{"compound": "(100) ordered TlBr0.8I0.2 surface", "space_group": "C2/m, #12", "system": "film thickness 6.8 Å", "method": "GW (G0W0 from r2SCAN)", "calculated minimum direct band gap [eV]": 4.684}
{"compound": "CrRu3", "space_group": "P-6m2", "system": "W substituting for Cr, 1 in 9", "method": "MS-PBEl", "remark": "doubtful: it includes the strain energy of another functional's geometry", "energy of substitution [eV]": -0.33}
{"compound": "HfZr2SnSe8", "space_group": "P-3m1, #164", "system": "Pb_{Sn}, 1/4 substitution", "method": "HSE06+D3(BJ)", "calculated widest band gap in the vicinity of the Fermi level [eV]": 0.394, "calculated energy gap between occupied and unoccupied states [eV]": 0.394}
{"compound": "Cu2CdGeSe2Te2", "space_group": "C2, #5", "method": "HSE", "calculated energy gap between occupied and unoccupied states [eV]": 0.763}